## SiO2(101) (α-cristobalite, 4.9 single silanols/nm²), reaction O-AlMeCl* + N2O → O-AlCl(OMe)* + N2 (oxidant's insertion; following O-H* + AlMe2Cl → O-AlMeCl* + CH4; the grafted Al is bonded to one O and one OH of the surface), cell area 1.63 nm²
r2SCAN+rVV10 results
zero-point vibrational energy (ZPVE) correction to the barrier from the adsorbed state: -0.08 eV
ΔE_ZPE of the TS, referenced to infinitely separated reactants: -0.05 eV
zero-point vibrational energy (ZPVE) correction to the adsorption energy prior to reaction: 0.03 eV
ZPE(separated products) − ZPE(separated reactants): 0.02 eV

## zinc-blende InAs, substitutional Cr on the In site, charge state +1, 2 unpaired electrons
r2SCAN + T-matrix results
remark: not checked against measurements; the defect's scattering is probably a little low; a charged defect's resonance can depend on the cell's size; leaves out scattering by the defect's spin or reorientation; the host's gap nearly or wholly closes in this functional
first (lowest) phonon-scattering resonance frequency, from phase shifts, whether sharp or broad: 2.3 THz

## W(CH3)6(g) + 3 CH3CH2OH(g) → W(s) + 3 CH3CHO(g) + 6 CH4(g)
optB88-vdW//rev-vdW-DF2 results
remark: this method missed its lab check, putting depositions too far uphill
ΔE_elec of reaction: -4.48 eV
thermodynamic driving force as ΔG of reaction at 200 °C, each gas at 1 bar: -8.05 eV
thermodynamic driving force as ΔG of reaction at 300 °C, each gas at 1 bar: -8.71 eV
thermodynamic driving force as ΔG of reaction at 400 °C, each gas at 1 bar: -9.36 eV

## a W vacancy near the interface of amorphous HfO2 on monolayer WSe2, 3.2 Å into the monolayer WSe2 from interface 1, at a site bonded to 6 Se
HSE06+D3(BJ) results
remark: one site in one model; the carrier is trapped on other atoms nearby
total spin moment in charge state -2: 2 μ_B
shortest Se–Se internuclear distance across the vacancy with defect charge q = -2: 3.17 Å
Hirshfeld spin population of the most spin-polarized atom, W, charge state -2: 0.37 μ_B

## EtOH adsorbed on fluorinated wurtzite ZnO(0001), with 5.6 bridging F per nm², adsorbed as the whole molecule, 0.92 per square nanometre
r2SCAN+rVV10 results
remark: the slab has an unscreened polarization field; a bond of the surface opens
length of the shortest adsorbate-to-surface O-Zn bond: 2.00 Å
shortest H···F hydrogen-bond distance (adsorbate O-H donor): 1.44 Å
largest adsorption-induced change in O-H bond length: 0.066 Å
largest adsorption-induced change in C-O bond length: 0.013 Å

## reaction Ti(N(CH3)2)3(Cp)* → Ti(cyclo[CCHCHCHCH])(N(CH3)2)3* + H* on N/Ti-terminated TiN(100)
harmonic transition-state theory on r2SCAN+rVV10//rev-vdW-DF2 results
remark: the same calculation in rev-vdW-DF2 missed its lab check on barriers
log10(kf/s⁻¹) at 200 °C: 2.4
log10(kf/s⁻¹) at 300 °C: 4.5
log10(kf/s⁻¹) at 400 °C: 5.9

## Nb2N (space group P-31m), Pt on N's site, the lowest of the inequivalent sites, rich limits set by the pure elements or spontaneous vacancies, ignoring other compounds
r2SCAN meta-GGA results
remark: not checked against measurements
defect formation energy of dissolved Pt, Nb-rich chemical potentials, bulk Pt reference: 3.58 eV
defect formation energy of dissolved Pt, N-rich chemical potentials, bulk Pt reference: 6.73 eV

## monoclinic ZrO2 (space group No. 14), defect pair of substitutional Ga on the Zr site and substitutional N on the O site, C1-symmetric defect at the 3-fold O site, q = +4
r2SCAN meta-GGA results
remark: the structure may be metastable in r2SCAN
average N–O bond length over 2 bonds to the defect N: 1.243 Å
net spin magnetic moment: 0 μ_B